DFT results

zinc indate (No. 62) by DFT-r2SCAN → average Bader volume of Zn 12.1 Å³, average Bader volume of In 11.9 Å³, average Bader volume of O 13.5 Å³
Nb7Ni6 (R-3m) by DFT-r2SCAN → logarithmic derivative of the magnetic moment with respect to volume 11.2, bulk modulus (K) 208 GPa
CoCrGeO6 (No. 102) by r2SCAN+U → mean atomic volume 9.1 Å³/atom
Fe14RuIr (Cmmm) by DFT-r2SCAN → magnetic polarization J 2.37 T, degree of spin polarisation at the Fermi energy -38 %
C13H16N4O7 (No. 2) by DFT-HSE06 → calculated energy gap 4.28 eV
Zr2Se (No. 129) by DFT-r2SCAN → product of resistivity and electron mean free path along the least favourable axis 66.6 ×10⁻¹⁶ Ω m², degree of spin polarization of the current 38 %
LaNiSi3 (No. 107) by DFT-r2SCAN → ε2^inter(0.5 eV) 49, ε2^inter(0.75 eV) 40, ε2^inter(1 eV) 35, ε2^inter(1.25 eV) 27, ε2^inter(1.5 eV) 25, ε2^inter(2 eV) 26
ErCuS2 (No. 62) by DFT-r2SCAN → elastic constant C11 118 GPa, elastic constant C12 49.0 GPa, elastic constant C13 63.6 GPa, elastic constant C22 141 GPa, elastic constant C23 51.2 GPa, elastic constant C33 142 GPa
ScCo2Al (Pmma) by DFT-r2SCAN → electric field gradient (EFG) Vzz at scandium nuclei 2.81 ×10²¹ V/m², asymmetry parameter of the electric field gradient at Sc 0.11, magnitude of e²qQ/h at the Sc site 15.0 MHz, highest zero-field quadrupole resonance frequency of the Sc nuclei 3.20 MHz, electric field gradient (EFG) Vzz at aluminum nuclei 1.67 ×10²¹ V/m², asymmetry parameter of the electric field gradient at Al 0.03
PbSn3Br8 (R-3m) by r2SCAN+rVV10 → E_above_hull 50 meV/atom, E_coh 2.95 eV atom⁻¹, density 4.86 g/cc, DFT+SOC formation energy -0.806 eV atom⁻¹
SrCaSbF2 (No. 107), 121Sb Mössbauer effect by DFT-r2SCAN → Sb isomer shift relative to InSb -0.28 mm/s, antimony nuclear quadrupole coupling e²Qq 14.81 mm/s, electric field gradient (EFG) Vzz at antimony nuclei -33.8 ×10²¹ V/m², asymmetry parameter of the electric field gradient at Sb 0.00
Ba3Ag2In9 (Immm) by DFT-r2SCAN → unscreened free-carrier plasma energy ħω_p 2.99 eV, minimum unscreened plasma energy over polarizations 2.48 eV, first (lowest) plasmon energy 10.34 eV, localised surface plasmon Q factor (−ε1/ε2) for 633 nm light 0.20, solar-weighted absorptance of an optically thick sample 37 %, fraction of daylight transmitted by a 10-nm-thick film 19 %
KUNbO6 (No. 62) by r2SCAN shifted to the HSE06 gap → n∞ 2.03, optical permittivity ε_opt 4.13, optical constant n at 589 nm 2.09, long-wavelength birefringence 0.058, birefringence value (Δn) at λ = 589 nm 0.057, V-number 24
BeSnN2 (I-42d) by DFT-r2SCAN → modulus of rigidity (G) 101 GPa, Young's modulus 252 GPa, Poisson ratio 0.25, density 5.87 g/cc, bulk modulus (K) 169 GPa, universal anisotropy factor AU 0.72
Sr3Al2Si4 (No. 12) by DFT-r2SCAN → bulk modulus B 58 GPa
Ba2ZnB6O12 (P-1) by DFT-r2SCAN → elastic constant C11 140 GPa, elastic constant C12 60.1 GPa, elastic constant C13 25.0 GPa, elastic constant C22 149 GPa, elastic constant C23 24.4 GPa, elastic constant C33 35.3 GPa